Calculated properties

According to HSE06 hybrid DFT, Li2GeSe3 in #36 has a formation enthalpy of -0.89 eV/atom.